Calculations on ordered Hf0.5Zr0.5Ag4 (#12) with DFT-HSE06 yield a density of states within about 0.2 eV of the Fermi energy of 0.372 states/eV per atom.
With DFT (LDA), we obtain for MgIn2Ga (I-4m2) a density of states within about 0.2 eV of the Fermi energy of 0.371 states/eV per atom and an average Fermi velocity of 12.84 10⁵ m/s.
With DFT-r2SCAN, we obtain for VBiO3 (#161) (fixed BiNiO3 cell) a density of states within about 0.2 eV of the Fermi energy of 0.580 states/eV per atom, a spin polarization ratio near the Fermi energy of 100 % and a largest on-site spin moment of 1.833 Bohr magnetons.
With DFT-r2SCAN, we obtain for PdSr2BaO5 (#71) a density of states within about 0.2 eV of the Fermi energy of 0.184 states/eV per atom.
With WC, we obtain for Ni2Fe5Mn (#139) a density of states within about 0.2 eV of the Fermi energy of 1.478 states/eV per atom, a spin polarization ratio near the Fermi energy of -28.17 % and a largest on-site spin moment of 2.403 Bohr magnetons.
With DFT (LDA), we obtain for PdMoTiTa (#99) (fixed HfTiMoPd cell) a density of states within about 0.2 eV of the Fermi energy of 0.839 states/eV per atom and an average Fermi velocity of 3.353 10⁵ m/s.
With DFT-PBEsol, we obtain for Ni2Pt3Co2 (#107) (uniaxial [110] strain of +2.4%, laterally clamped) a density of states within about 0.2 eV of the Fermi energy of 1.181 states/eV per atom, a spin polarization ratio near the Fermi energy of -61.50 %, a largest on-site spin moment of 1.964 Bohr magnetons, an E_strain of 8.054 meV per atom and a uniaxial stress σ (positive in tension) of 8.291 GPa.
With DFT-HSE06, we obtain for PbGe3Se6 (#6) ([100]–[010] shear strain: +2.25%) a density of states within about 0.2 eV of the Fermi energy of 0.219 states/eV per atom.